formula	symmetry	method	hydrogenic donor binding energy [meV]	effective donor Bohr radius aD [Å]	static permittivity εs in the screened Coulomb potential of a point charge
LiSr₂CuAs₂	#59	r2SCAN+rVV10	29.8	13.0	17.3
HfGe3O8	P-3m1	PBEsol	22.4	19.6	16.3
BaHfW₂O₆	#38	r2SCAN	135.3	5.0	10.6
Ba₅Zn₂(BO₃)₄F₂	#15	r2SCAN	129.43	5.9	10.5
Li₃Hg₂Zn₇In₃S₁₅	#8	r2SCAN	9.2	41.1	19.0
Ag₂GaAlTe₄	#82	r2SCAN+rVV10	14.4	46.9	10.7
Y2Sn3Te6	C2/m	r2SCAN+rVV10	12.0	16.5	34.6
GaAlSe₃	#8	r2SCAN	40.5	19.9	9.0
NaBiS2	Cmme	r2SCAN+rVV10	1.7	67.4	64.6
NaAlSi₂C₃	#131	r2SCAN	48.1	10.8	13.6
NaSr₄O₄F	#87	PBEsol	32.54	13.9	15.6
Zn₅Ga₁₀Se₁₂S₈	#121	r2SCAN+rVV10	30.5	24.9	9.5